Cd2HgS2Se in R3m, No. 160, keeping the HgMg2S2Se lattice by DFT (PBEsol) -> lowest zone-center optical phonon frequency (negative if imaginary) 16.43 cm^-1
chalcopyrite magnesium silicon arsenide by DFT (PBEsol) -> lowest zone-center optical phonon frequency (negative if imaginary) 71.12 cm^-1, direction-averaged lattice contribution to the thermal conductivity at 300 K 11.61 W m-1 K-1, κ_L perpendicular to c at 300 K 11.83 W m-1 K-1, c-axis κ_lat at 300 K 11.18 W m-1 K-1, κ_l,avg (300 K, no isotope scattering) 11.73 W m-1 K-1
Ag3Nb in P4/nmm, No. 129 by DFT (PBEsol) -> lowest zone-center optical phonon frequency (negative if imaginary) 63.19 cm^-1
Ni2ScSi2 in I4/mmm, No. 139 by r2SCAN meta-GGA -> lowest zone-center optical phonon frequency (negative if imaginary) 173.7 cm^-1
Ba2FeLi in R3m, No. 160 by r2SCAN meta-GGA (remark: not the ground state; doubtful: the run may have ended in a false, metastable or unconverged electronic or spin state) -> lowest zone-center optical phonon frequency (negative if imaginary) -312.1 cm^-1
LaRuNAs in P4/nmm by HSE06 hybrid DFT -> lowest zone-center optical phonon frequency (negative if imaginary) 79.19 cm^-1
ordered Cd0.4Mg0.6S0.4Te0.6 in R3m, No. 160, under biaxial strain of +2% in the (0001) plane, other dimensions fixed by r2SCAN meta-GGA -> lowest zone-center optical phonon frequency (negative if imaginary) 25.91 cm^-1
magnesium hafnate in R-3, No. 148 by DFT (PBEsol) -> lowest zone-center optical phonon frequency (negative if imaginary) 128.0 cm^-1, average high-frequency dielectric constant 4.016, direction-averaged lattice contribution to the thermal conductivity at 300 K 8.679 W m-1 K-1, κ_L perpendicular to c at 300 K 8.793 W m-1 K-1, κ_l,avg (300 K, no isotope scattering) 8.730 W m-1 K-1, static refractive index n(0) averaged over directions 2.004
ZnGeO3 in Amm2, +0.8% uniaxial strain along [010] by r2SCAN+D3(BJ)-ATM -> lowest zone-center optical phonon frequency (negative if imaginary) 52.56 cm^-1, average high-frequency dielectric constant 3.120, static refractive index n(0) averaged over directions 1.766
Sc2CSe in P63/mmc by HSE06 hybrid DFT -> lowest zone-center optical phonon frequency (negative if imaginary) 106.6 cm^-1
BiInO2S in P4mm, No. 99 by r2SCAN meta-GGA -> lowest zone-center optical phonon frequency (negative if imaginary) 67.55 cm^-1, average high-frequency dielectric constant 6.304, static refractive index n(0) averaged over directions 2.511, signed birefringence (n_ε − n_ω) -0.209
ordered Hf1.5Ti0.5Rh in P4mm, No. 99, (001) biaxial strain, ε = -2.25% by PET-OMAD-S (machine-learned potential) -> lowest zone-center optical phonon frequency (negative if imaginary) 67.11 cm^-1